Simulation summary

compound  system  method  remark  result
monoclinic HfO2(001) between Ti3AlC(001) electrodes  interstitial B (0.6 Å outside the electrode's outer plane; nearest its centre are B at 0.0 Å, Al at 2.1 Å and Al at 2.1 Å) in a stack  PBEsol on r2SCAN geometries  atoms' shifts narrowly missed their lab check; one small model of the interface; the stack's own moments are left out  defect-induced Ti 2p XPS binding energy shift in the initial-state approximation, averaged over 2 atoms located 3.9 Å from the center of the defect -0.01 eV
TiN(111)/Hf$_{0.5}$Zr$_{0.5}$O$_2$ (orthorhombic)/TiN(111) + 5.6 O/nm²  O on N's site (3.5 Å into the electrode from the electrode's outer plane that the polarization points towards; nearest its centre are O at 0.0 Å, Ti at 2.2 Å and Ti at 2.2 Å) in a stack  PBEsol on r2SCAN geometries  atoms' shifts narrowly missed their lab check; one small model of the interface; the oxide has a head-to-head domain wall  defect-induced Ti 2p XPS binding energy shift in the initial-state approximation, averaged over 5 atoms located 2.2 Å from the center of the defect -0.01 eV; defect-induced Ti 2p core-level binding-energy shift without final-state effects, for an individual atom 2.3 Å from the defect centre -0.03 eV; defect-induced N 1s core-level binding-energy shift without final-state effects, for an individual atom 2.9 Å from the defect centre 0.01 eV; defect-induced N 1s XPS binding energy shift in the initial-state approximation, averaged over 9 atoms located 3.0 Å from the center of the defect 0.02 eV